According to harmonic transition-state theory on optB88-vdW//rev-vdW-DF2, the reaction Rh(CH2CHCH2)(CO)2* → Rh(CH2CHCH2)(CO)* + CO* on Al/Rh-terminated RhAl(110) precovered with 5.9 CH3 per nm² (1.01 nm² cell) (remark: the same calculation in rev-vdW-DF2 missed its lab check on clean surfaces' barriers; the saddle has no imaginary mode on a rigid slab; may be too fast, as any rise to the separated fragments isn't counted) has a log10 of the forward rate constant in s⁻¹ (200 °C) of 9.0, a log10 of the forward rate constant in s⁻¹ (300 °C) of 9.6, a log10 of the forward rate constant in s⁻¹ (400 °C) of 10.1 and a log10 of the reaction probability per collision from the gas (300 °C, if the layer doesn't block it) of 0.0.
At the harmonic transition-state theory on optB88-vdW//rev-vdW-DF2 level, the surface reaction CH3CH2I* → CH2CH2I* + H* on the (110) face of molybdenum with 1.1 preadsorbed C6H5CH3 per nm² (lateral cell area: 1.75 nm²) (remark: the same calculation in rev-vdW-DF2 missed its lab check on clean surfaces' barriers; the path may rise further; only an estimate, as no saddle converged; further bonds break past the saddle) shows a log10 of the forward rate constant in s⁻¹ (200 °C) of 10.8, a log10 of the forward rate constant in s⁻¹ (300 °C) of 11.0 and a log10 of the forward rate constant in s⁻¹ (400 °C) of 11.2.
According to harmonic transition-state theory on optB88-vdW//rev-vdW-DF2, the reaction Al(C2H5)3* → Al(C2H5)2* + C2H5* on Al/Ni-terminated NiAl(110) precovered with 2.4 dmap per nm² (1.64 nm² cell, dmap: 1-dimethylamino-2-propoxide) (remark: the same calculation in rev-vdW-DF2 missed its lab check on clean surfaces' barriers; it may split as it lands; the layer has a lower arrangement that the search missed; the saddle has no imaginary mode on a rigid slab; may be too fast, as any rise to the separated fragments isn't counted) has a log10 of the forward rate constant in s⁻¹ (200 °C) of 1.2, a log10 of the forward rate constant in s⁻¹ (300 °C) of 2.5 and a log10 of the forward rate constant in s⁻¹ (400 °C) of 3.4.
At the harmonic transition-state theory on rev-vdW-DF2 level, fluorine transfer to the surface (WF6* → WF5* + F*) on tetragonal WSi2(112) with Si termination and an initial Si adatom density of 14.5 nm⁻² (lateral cell area: 1.24 nm²) (remark: this method missed its lab check on clean surfaces' barriers; an adsorbed state may be short-lived; the search may have missed a lower arrangement of the layer; the saddle is mainly another motion than the bond's breaking; may be too fast, as any rise to the separated fragments isn't counted) shows a log10 of the forward rate constant in s⁻¹ (200 °C) of 10.4, a log10 of the forward rate constant in s⁻¹ (300 °C) of 10.6 and a log10 of the forward rate constant in s⁻¹ (400 °C) of 10.8.
At the harmonic transition-state theory on RPBE//rev-vdW-DF2 level, the reaction Ir(cod)(Cp)* → Ir(Cp)* + cod* on Ir(211) precovered with 1.6 (Cp) per nm² (1.82 nm² cell, cod: 1,5-cyclooctadiene) (remark: an adsorbate's ring lies on the surface, and has nearly left its metal; the barrier may be far too high, as the path may not begin at the reactant's lowest pose; the path may rise further; only an estimate, as no saddle converged; may be too fast, as any rise to the separated fragments isn't counted; the reactant is unbound in this method, so this means little) shows a log10 of the forward rate constant in s⁻¹ (200 °C) of -5.0, a log10 of the forward rate constant in s⁻¹ (300 °C) of -1.5 and a log10 of the forward rate constant in s⁻¹ (400 °C) of 0.9.
According to harmonic transition-state theory on optB88-vdW//rev-vdW-DF2, the reaction Rh(C2H4)2(Cp)* → Rh(C2H4)2* + (Cp)* on Rh(211) precovered with 7.9 NH per nm² (lateral cell area: 1.78 nm²) (remark: the same calculation in rev-vdW-DF2 missed its lab check on clean surfaces' barriers; may be too fast, as any rise to the separated fragments isn't counted) has a log10 of the forward rate constant in s⁻¹ (200 °C) of 0.0, a log10 of the forward rate constant in s⁻¹ (300 °C) of 1.8 and a log10 of the forward rate constant in s⁻¹ (400 °C) of 3.1.
At the harmonic transition-state theory on rev-vdW-DF2 level, the reaction SiCl4* → SiCl3* + Cl* on Ni/Si-terminated NiSi(111) precovered with 2.6 PF3 per nm² (1.16 nm² cell) (remark: this method missed its lab check on clean surfaces' barriers; may be too fast, as any rise to the separated fragments isn't counted) shows a log10 of the forward rate constant in s⁻¹ (200 °C) of 4.3, a log10 of the forward rate constant in s⁻¹ (300 °C) of 5.6, a log10 of the forward rate constant in s⁻¹ (400 °C) of 6.5 and a log10 of the reaction probability per collision from the gas (300 °C, if the layer doesn't block it) of -7.1.
At the harmonic transition-state theory on RPBE//rev-vdW-DF2 level, the reaction SiH3CH3* → SiH2CH3* + H* on Si-terminated C54-TiSi2(111) precovered with 1.7 C6H6 per nm² (1.82 nm² cell) (remark: an adsorbed state may be short-lived; the reactant is unbound in this method, so this means little) shows a log10 of the forward rate constant in s⁻¹ (200 °C) of 10.7, a log10 of the forward rate constant in s⁻¹ (300 °C) of 11.0 and a log10 of the forward rate constant in s⁻¹ (400 °C) of 11.2.
According to harmonic transition-state theory on optB88-vdW//rev-vdW-DF2, the decomposition of adsorbed SiCl2CH3 to adsorbed SiClCH3 and adsorbed Cl on silicon-terminated HfSi(210) (indexed with b < c < a) (remark: the same calculation in rev-vdW-DF2 missed its lab check on barriers) has a log10 of the forward rate constant in s⁻¹ (200 °C) of 12.3, a log10 of the forward rate constant in s⁻¹ (300 °C) of 12.4, a log10 of the forward rate constant in s⁻¹ (400 °C) of 12.5 and a log10 of the backward rate constant in s⁻¹ (300 °C, per site at unit coverages) of 9.9.
At the harmonic transition-state theory on r²SCAN+rVV10//rev-vdW-DF2 level, the reaction C2H4* → 2 CH2* on Si-terminated PtSi(011) (axes b < a < c) precovered with 15.8 Si per nm² (lateral cell area: 1.58 nm²) (remark: the same calculation in rev-vdW-DF2 missed its lab check on clean surfaces' barriers; the surface itself rearranges; the layer rearranges into a higher form than its reference, and a lower one may exist; the barrier may be too high, as the path starts above the reactants' lowest state; the search may have missed a lower arrangement of the layer) shows a log10 of the forward rate constant in s⁻¹ (200 °C) of -13.2, a log10 of the forward rate constant in s⁻¹ (300 °C) of -8.5 and a log10 of the forward rate constant in s⁻¹ (400 °C) of -5.1.
At the harmonic transition-state theory on RPBE//rev-vdW-DF2 level, the reaction Al(dmap)Cl2* → Al(dmap)Cl* + Cl* on Al-terminated Ni2Al3(10-11) (dmap: 1-dimethylamino-2-propoxide) shows a log10 of the forward rate constant in s⁻¹ (200 °C) of 11.8, a log10 of the forward rate constant in s⁻¹ (300 °C) of 11.9, a log10 of the forward rate constant in s⁻¹ (400 °C) of 12.0, a log10 of the backward rate constant in s⁻¹ (300 °C, per site at unit coverages) of 7.0 and a log10 of the reaction probability per collision from the gas (300 °C) of -0.5.
At the harmonic transition-state theory on r²SCAN+rVV10//rev-vdW-DF2 level, the step CoH* + H* ⟶ H2* + Co* on the mixed Co/Si-terminated CoSi2(110) slab (remark: the same calculation in rev-vdW-DF2 missed its lab check on barriers; only an estimate, as no saddle converged) shows a log10 of the forward rate constant in s⁻¹ (200 °C, per site at unit coverages) of 9.0, a log10 of the forward rate constant in s⁻¹ (300 °C, per site at unit coverages) of 9.7, a log10 of the forward rate constant in s⁻¹ (400 °C, per site at unit coverages) of 10.3 and a log10 of the backward rate constant in s⁻¹ (300 °C, per site at unit coverages) of 10.9.
At the harmonic transition-state theory on optB88-vdW//rev-vdW-DF2 level, the reaction Ti(N(CH3)2)2Cl2* + H* → Ti(N(CH3)2)Cl2* + HN(CH3)2* on Al-terminated Al3Ti(110) precovered with 17.1 H per nm² (1.4 nm² cell) (remark: the same calculation in rev-vdW-DF2 missed its lab check on clean surfaces' barriers; the layer rearranges into a higher form than its reference, and a lower one may exist; the surface itself rearranges; the search may have missed a lower arrangement of the layer; may be too fast, as any rise to the separated fragments isn't counted) shows a log10 of the forward rate constant in s⁻¹ (200 °C, per site at unit coverages) of -2.2, a log10 of the forward rate constant in s⁻¹ (300 °C, per site at unit coverages) of 0.4 and a log10 of the forward rate constant in s⁻¹ (400 °C, per site at unit coverages) of 2.3.
At the harmonic transition-state theory on RPBE//rev-vdW-DF2 level, the reaction Cu(CH3)* → Cu* + CH3* on Al/Cu-terminated η2-CuAl(001) (axes b < c < a) shows a log10 of the forward rate constant in s⁻¹ (200 °C) of 6.8, a log10 of the forward rate constant in s⁻¹ (300 °C) of 7.9, a log10 of the forward rate constant in s⁻¹ (400 °C) of 8.7 and a log10 of the backward rate constant in s⁻¹ (300 °C, per site at unit coverages) of 7.8.
According to harmonic transition-state theory on RPBE//rev-vdW-DF2, the reaction SiH2Cl2* → SiHCl2* + H* on Ru/Si-terminated CsCl-type RuSi(110) precovered with 12.3 O per nm² (0.97 nm² cell) (remark: the surface itself rearranges; it may split as it lands; the layer has a lower arrangement that the search missed; the search may have missed a lower arrangement of the layer; may include a further rebuilding of the surface; no saddle, and the path may rise further; the reactant is unbound in this method, so this means little) has a log10 of the forward rate constant in s⁻¹ (200 °C) of 2.7, a log10 of the forward rate constant in s⁻¹ (300 °C) of 4.3 and a log10 of the forward rate constant in s⁻¹ (400 °C) of 5.3.
At the harmonic transition-state theory on r²SCAN+rVV10//rev-vdW-DF2 level, the reaction Ru(CH2CHCH2)2(cod)* + H* → Ru(CH2CHCH2)(cod)* + CH3CHCH2* on Ru(0001) precovered with 10.1 H per nm² (1.59 nm² cell, cod: 1,5-cyclooctadiene) (remark: the same calculation in rev-vdW-DF2 missed its lab check on clean surfaces' barriers; the search may have missed a lower arrangement of the layer; only an estimate, as no saddle converged; may be too fast, as any rise to the separated fragments isn't counted) shows a log10 of the forward rate constant in s⁻¹ (200 °C, per site at unit coverages) of 0.5, a log10 of the forward rate constant in s⁻¹ (300 °C, per site at unit coverages) of 2.9 and a log10 of the forward rate constant in s⁻¹ (400 °C, per site at unit coverages) of 4.6.
According to harmonic transition-state theory on optB88-vdW//rev-vdW-DF2, *Al(CH3)Cl2 → *Al(CH3)Cl + *Cl on the Al/Ru-terminated RuAl(110) facet (remark: the same calculation in rev-vdW-DF2 missed its lab check on barriers) has a log10 of the forward rate constant in s⁻¹ (200 °C) of 11.1, a log10 of the forward rate constant in s⁻¹ (300 °C) of 11.4, a log10 of the forward rate constant in s⁻¹ (400 °C) of 11.6, a log10 of the backward rate constant in s⁻¹ (300 °C, per site at unit coverages) of 11.3 and a log10 of the reaction probability per collision from the gas (300 °C) of 0.0.
At the harmonic transition-state theory on optB88-vdW//rev-vdW-DF2 level, SiH2Cl2* → SiHCl2* + H* on Si-terminated TaSi2(10-12) with 11.8 Si/nm² preadsorbed (lateral cell area: 1.53 nm²) (remark: the same calculation in rev-vdW-DF2 missed its lab check on clean surfaces' barriers) shows a log10 of the forward rate constant in s⁻¹ (200 °C) of 4.3, a log10 of the forward rate constant in s⁻¹ (300 °C) of 5.7, a log10 of the forward rate constant in s⁻¹ (400 °C) of 6.7, a log10 of the backward rate constant in s⁻¹ (300 °C, per site at unit coverages) of -2.7 and a log10 of the reaction probability per collision from the gas (300 °C) of -5.4.
At the harmonic transition-state theory on rev-vdW-DF2 level, the reaction CH* → C* + H* on Ni-terminated δ-Ni2Si(100) (axes b < a < c) precovered with 13.4 Si per nm² (lateral cell area: 1.05 nm²) (remark: this method missed its lab check on clean surfaces' barriers) shows a log10 of the forward rate constant in s⁻¹ (200 °C) of -5.8, a log10 of the forward rate constant in s⁻¹ (300 °C) of -2.4 and a log10 of the forward rate constant in s⁻¹ (400 °C) of -0.1.
At the harmonic transition-state theory on RPBE//rev-vdW-DF2 level, the dissociation of adsorbed CF4 into adsorbed CF3 and F on W(110) shows a log10 of the forward rate constant in s⁻¹ (200 °C) of -2.0, a log10 of the forward rate constant in s⁻¹ (300 °C) of 0.6, a log10 of the forward rate constant in s⁻¹ (400 °C) of 2.5, a log10 of the backward rate constant in s⁻¹ (300 °C, per site at unit coverages) of -7.8 and a log10 of the reaction probability per collision from the gas (300 °C) of -14.8.
According to harmonic transition-state theory on RPBE//rev-vdW-DF2, the reaction NiCp(NO)* → Ni(NO)* + (Cp)* on Ni(111) (remark: only an estimate, as no saddle converged) has a log10 of the forward rate constant in s⁻¹ (200 °C) of -1.5, a log10 of the forward rate constant in s⁻¹ (300 °C) of 0.9, a log10 of the forward rate constant in s⁻¹ (400 °C) of 2.6 and a log10 of the reaction probability per collision from the gas (300 °C) of -11.8.
According to harmonic transition-state theory on RPBE//rev-vdW-DF2, the surface reaction MoCl5* + SiH3* → MoCl4* + SiH3Cl* on the mixed Mo/Si-terminated (110) surface of tetragonal MoSi2 has a log10 of the forward rate constant in s⁻¹ (200 °C, per site at unit coverages) of 5.6, a log10 of the forward rate constant in s⁻¹ (300 °C, per site at unit coverages) of 6.8, a log10 of the forward rate constant in s⁻¹ (400 °C, per site at unit coverages) of 7.7 and a log10 of the backward rate constant in s⁻¹ (300 °C, per site at unit coverages) of 3.5.
According to harmonic transition-state theory on RPBE//rev-vdW-DF2, the reaction CNH2* → CNH* + H* on Al/Cu-terminated θ-CuAl2(101) has a log10 of the forward rate constant in s⁻¹ (200 °C) of 4.2, a log10 of the forward rate constant in s⁻¹ (300 °C) of 5.8, a log10 of the forward rate constant in s⁻¹ (400 °C) of 7.0 and a log10 of the backward rate constant in s⁻¹ (300 °C, per site at unit coverages) of 3.2.
At the harmonic transition-state theory on optB88-vdW//rev-vdW-DF2 level, *SiCl3F → *SiCl2F + *Cl on the Si/Ti-terminated Ti5Si3(0001) facet (remark: the same calculation in rev-vdW-DF2 missed its lab check on barriers; the program warned about an electronic state; the barrier may be too low, as DFT didn't follow the whole path) shows a log10 of the forward rate constant in s⁻¹ (200 °C) of 12.4, a log10 of the forward rate constant in s⁻¹ (300 °C) of 12.4, a log10 of the forward rate constant in s⁻¹ (400 °C) of 12.4, a log10 of the backward rate constant in s⁻¹ (300 °C, per site at unit coverages) of -4.5 and a log10 of the reaction probability per collision from the gas (300 °C) of 0.0.
According to harmonic transition-state theory on optB88-vdW//rev-vdW-DF2, the reaction Hf(NH3)Cl4* → Hf(NH3)Cl3* + Cl* on Hf/N-terminated HfN(100) (remark: the same calculation in rev-vdW-DF2 missed its lab check on barriers) has a log10 of the forward rate constant in s⁻¹ (200 °C) of 3.0, a log10 of the forward rate constant in s⁻¹ (300 °C) of 4.6, a log10 of the forward rate constant in s⁻¹ (400 °C) of 5.8 and a log10 of the backward rate constant in s⁻¹ (300 °C, per site at unit coverages) of 9.7.
According to harmonic transition-state theory on RPBE//rev-vdW-DF2, the reaction SiH(CH3)2* → SiHCH3* + CH3* on Pt(111) (remark: an earlier saddle may be higher; a reactant or product has no intact minimum; further bonds break past the saddle) has a log10 of the forward rate constant in s⁻¹ (200 °C) of 8.7, a log10 of the forward rate constant in s⁻¹ (300 °C) of 9.2 and a log10 of the forward rate constant in s⁻¹ (400 °C) of 9.6.
At the harmonic transition-state theory on RPBE//rev-vdW-DF2 level, the reaction SiH3Cl* → SiH2Cl* + H* on Si-terminated Mo3Si(110) precovered with 3.7 N(CH3)2 per nm² (1.35 nm² cell) (remark: an adsorbed state may be short-lived; the layer rearranges into a higher form than its reference, and a lower one may exist; the search may have missed a lower arrangement of the layer) shows a log10 of the forward rate constant in s⁻¹ (200 °C) of 8.6, a log10 of the forward rate constant in s⁻¹ (300 °C) of 9.4 and a log10 of the forward rate constant in s⁻¹ (400 °C) of 10.0.
At the harmonic transition-state theory on r²SCAN+rVV10//rev-vdW-DF2 level, SiClI2* dissociation into SiClI* + I* on ScSi(010) (Sc/Si termination, c < a < b setting) (remark: the same calculation in rev-vdW-DF2 missed its lab check on barriers; further bonds break past the saddle) shows a log10 of the forward rate constant in s⁻¹ (200 °C) of 11.9, a log10 of the forward rate constant in s⁻¹ (300 °C) of 12.0, a log10 of the forward rate constant in s⁻¹ (400 °C) of 12.1 and a log10 of the backward rate constant in s⁻¹ (300 °C, per site at unit coverages) of 1.8.
According to harmonic transition-state theory on optB88-vdW//rev-vdW-DF2, SiH2Cl2* dissociation to SiH2Cl* + Cl* on the (111) face of Si-terminated NiSi2 carrying 7.8 CO per nm² (lateral cell area: 1.15 nm²) (remark: the same calculation in rev-vdW-DF2 missed its lab check on clean surfaces' barriers; the surface itself rearranges; the layer rearranges into a lower form than its reference; an adsorbed state may be short-lived; the layer has a lower arrangement that the search missed; counts from the reactant's rearranged layer; the top may be too high, as its layer is in a higher form than the reactant's; the layer is metastable) has a log10 of the forward rate constant in s⁻¹ (200 °C) of 4.9, a log10 of the forward rate constant in s⁻¹ (300 °C) of 6.1 and a log10 of the forward rate constant in s⁻¹ (400 °C) of 7.0.
According to harmonic transition-state theory on RPBE//rev-vdW-DF2, the MoBr2* + H* -> MoBr* + HBr* step on the Si-terminated Mo5Si3(110) slab (remark: no saddle, and the path may rise further) has a log10 of the forward rate constant in s⁻¹ (200 °C, per site at unit coverages) of -8.6, a log10 of the forward rate constant in s⁻¹ (300 °C, per site at unit coverages) of -4.5, a log10 of the forward rate constant in s⁻¹ (400 °C, per site at unit coverages) of -1.6 and a log10 of the backward rate constant in s⁻¹ (300 °C, per site at unit coverages) of 13.1.
At the harmonic transition-state theory on optB88-vdW//rev-vdW-DF2 level, the reaction H2* → 2 H* on Si-terminated MnP-type RhSi(011) (axes b < a < c) precovered with 8.8 Cl per nm² (lateral cell area: 1.58 nm²) (remark: the same calculation in rev-vdW-DF2 missed its lab check on clean surfaces' barriers) shows a log10 of the forward rate constant in s⁻¹ (200 °C) of 12.0, a log10 of the forward rate constant in s⁻¹ (300 °C) of 12.2, a log10 of the forward rate constant in s⁻¹ (400 °C) of 12.3, a log10 of the backward rate constant in s⁻¹ (300 °C, per site at unit coverages) of 7.6 and a log10 of the reaction probability per collision from the gas (300 °C, if the layer doesn't block it) of -2.4.
At the harmonic transition-state theory on rev-vdW-DF2 level, the dissociation of adsorbed SiHC(CH3)(NCH3)2 into adsorbed SiC(CH3)(NCH3)2 and H on Co(0001) (remark: this method missed its lab check on barriers) shows a log10 of the forward rate constant in s⁻¹ (200 °C) of 12.8, a log10 of the forward rate constant in s⁻¹ (300 °C) of 12.9, a log10 of the forward rate constant in s⁻¹ (400 °C) of 12.9 and a log10 of the backward rate constant in s⁻¹ (300 °C, per site at unit coverages) of 5.2.